First-principles data

Crystal & Symmetry & Case & Method & Remark & Result \\
\hline
ZrO$_2$ with the monoclinic P21/c structure, Sr acceptors on 3.12% of the cation sublattice, O-site vacancies (1.56%) providing charge compensation & - & epitaxial constraint: polar phase (001), biaxial strain 0%, orientation of lowest energy for this phase, 1 SQS, Zr$_{31}$SrO$_{63}$ & HSE06 on r²SCAN+rVV10 geometries & not checked against measurements & calculated electronic band gap (counting any defect levels) 5.2 eV \\
Si-terminated CoSi$_2$(111) surface with one Si atom at 6.1 Å depth replaced by P & - & - & rev-vdW-DF2 & - & Δz of P from the topmost clean-surface atoms (positive outward) -6.11 Å; P off-centering distance 0.02 Å; shortest P–Co distance 2.25 Å; shortest P–Si distance 2.70 Å; atoms-in-molecules (AIM) charge of phosphorus -0.29 e; maximum displacement of the host atoms 0.08 Å \\
model SiOCH: methylated a-SiO$_2$, 2.8 Si-CH$_3$ nm⁻², 1.4 OH nm⁻² & - & reaction butanal → C4H8O(CH3)* (in which the surface's Si-C bond parts, with what it took from the surface in brackets), lateral cell area 1.45 nm², under 10 Pa of gas & transition-state theory on ωB97M-V//r²SCAN+rVV10 & r2SCAN+rVV10 missed its lab check on sticking probabilities; one patch of a glass that a learned potential made; the slab may have a lower form; with estimated vibrations & lg(r$_{net}$ / s⁻¹) per site, competing pathways excluded, T = 150 °C -25.5; lg(r$_{net}$ / s⁻¹) per site, competing pathways excluded, T = 250 °C -20.8; lg(r$_{net}$ / s⁻¹) per site, competing pathways excluded, T = 350 °C -17.6; lg(r$_{net}$ / s⁻¹) per site, competing pathways excluded, T = 450 °C -15.3 \\
gaseous MnBr⁻ & - & anion of: manganese monobromide & ωB97M-V//ωB97X-D3(BJ) & - & ground state multiplicity M 6 \\
amorphous oxide of In and Ga in the atomic ratio 3:1 & - & In atom (with a share of the trapped electrons; neighbours O at 2.11, 2.15 and 2.17 Å; nearest metal In at 2.71 Å; 2.01 Å from the defect) at an O vacancy holding one H (charge -1; as H on metal; the missing O was bonded to 2 In and 1 Ga; nearest metals In at 2.0 Å, In at 2.0 Å, In at 3.4 Å, In at 3.4 Å and In at 3.5 Å) & LAK ΔSCF on r²SCAN geometries & not checked against measurements; a learned potential made the glass; metals trap two of the electrons, and in HSE06 such forms are almost never as stable as charge +1; without the cell's charged background, about 0.2 eV higher per unit of positive charge & In 3d core-level shift (CLS) from the mean In binding energy in the pristine film -0.15 eV \\
Si–O bond cleavage by aqueous HF$_2$⁻ at SiF$_2$-O in the SiF$_2$O(SiH$_2$O) ring (a cluster model of strained SiO$_2$) & - & microsolvated by 3 extra waters, 1 mol/L etchant, associative route & r²SCAN-D4/SMD//B3LYP-D4 & this method missed its lab check; the change with temperature is unreliable & log10 k (Eyring, per bond, k in s⁻¹, 80 °C, 1 M etchant) 7.3 \\
Co at the Σ9 (114)[1-10] symmetric tilt grain boundary in bcc W & - & substituting for W, 1.17 solute atoms per nm² & r²SCAN & the functionals differ on the solute's moment & Co impurity moment 1.25 μB \\
2×1-reconstructed Si(001) with all other surface sites terminated by Cl & - & reaction SnCl2(g) → SnCl2* (addition to dangling bonds; the Sn atom bridges the two sites) at the two atoms of one dimer (bare Si and bare Si), periodic cell with a 2.36 nm² cross section & RPBE//r²SCAN+rVV10 & not checked against measurements & relative energy of the product (non-interacting reactants taken as zero) -0.23 eV \\
homogeneous gas reaction in which VOCl$_3$ and BH$_3$ swap ligands to yield VH(O)Cl$_2$ and BH$_2$Cl & - & - & PBE0-D3(BJ)//ωB97X-D3(BJ) & not checked against measurements & H(TS) − ΣH(isolated starting reactants) at 298 K for step 1 of 2 on the singlet path -25.2 kJ/mol \\
BCl$_3$ + SiH$_3$N(CH$_3$)$_2$ → BCl$_2$N(CH$_3$)$_2$ + SiH$_3$Cl ligand-exchange transition state in the gas phase & - & reaction path with spin multiplicity 1 & ωB97X-D3(BJ) & - & length of the B-Cl bond being cleaved 2.14 Å; Mayer bond order of the breaking B–Cl bond 0.57; length of the Si-N bond being cleaved 2.17 Å; Mayer bond order of the breaking Si–N bond 0.46; incipient B–N bond distance 1.51 Å; Mayer bond order (MBO) of the B–N bond being formed 0.97 \\
the first intermediate in the aqueous cleavage of the Si-O bond of Si(CH(CH3)2)(OH)2-OSiH3 (a cluster model of a low-k film or a silane's monolayer) by HF with H3O⁺ & - & 3 further explicit waters, etchant at 1 mol/L, its parts already together, associative path; at this point: adduct & ωB97M-V/SMD//B3LYP-D4 & - & Wiberg bond index (WBI) for the Si-O bond to the departing group 0.71; charge of the central Si in Knizia's intrinsic atomic orbital scheme 1.81 e; q$_{IAO}$(leaving O) -1.01 e; Si-F WBO (newly formed bond) 0.51 \\
monoclinic (P21/c) Hf0.5Zr0.5O2 & - & stress-free, one quasi-random Hf16Zr16O64 cell & PBEsol & - & direction-averaged clamped-strain static permittivity 19.4; smallest principal component of the clamped static dielectric tensor 15.9; intermediate principal static dielectric constant at constant strain 20.1; highest principal static relative permittivity at constant strain 22.2 \\
nickel & Fm-3m & solute Au on the (111) surface, unreconstructed vicinal (557), A-type steps, 12.0 Å terraces, Au adatom attached to the step, one per 7.3 Å of step length & PBEsol & - & z − z(unrelaxed step edge) 0.11 Å; lateral distance from the unrelaxed step edge (positive towards the lower terrace) 2.15 Å; d$_{min}$(Au-Ni) 2.55 Å \\
gaseous CH2tBu & - & name: neopentyl radical & PBE0-D3(BJ)//ωB97X-D3(BJ) & not checked against measurements & first vertical ionization energy 8.21 eV; first adiabatic ionization energy (cation relaxes to a rearranged structure) 6.42 eV; first VDE of the corresponding monoanion 0.39 eV \\
amorphous In-Ga-Zn oxide (In:Ga:Zn = 1:1:4) & - & Zn atom (bonded to 4 O; 3.31 Å from the defect) at interstitial H (charge +1; as a hydroxyl; nearest metals Zn at 2.5 Å, Zn at 2.5 Å, Zn at 2.6 Å, Zn at 2.7 Å and Ga at 3.2 Å) & HSE06 on r²SCAN geometries & such values missed their lab check; a learned potential made the glass & ⁶⁷Zn quadrupole coupling constant (C_Q) 24.0 MHz \\
perovskite CaTiO$_3$ with 2 substitutional Nb_Ti and 1 V_Ca in 8 formula units & - & most stable configuration found, fully relaxed, P1 symmetry, pseudocubic a ≤ b ≤ c & LDA & not checked against measurements & lattice parameter a 3.779 Å; b-axis length 3.787 Å; unit cell parameter c 3.793 Å; unit-cell volume per formula unit (V/Z) 54.28 Å^3; average cation–anion–cation bond angle between linked octahedra 153.1 degrees; greatest deviation of any interaxial angle from 90° 1.3 degrees \\